DFT results

At the PBEsol level, atomic iodine adsorbed on the (100) surface of Cu (space group Fm$\bar{3}$m) ((9 $\bar{1}$ 1) vicinal slab, no reconstruction, steps ∥ [011], terraces 11.4 Å across, 1 I/7.6 Å of step, mid-terrace adsorption with 2-fold bonding to terrace Cu) shows a height above the unrelaxed terrace of 2.21 Å and a shortest I-Cu distance of 2.55 Å.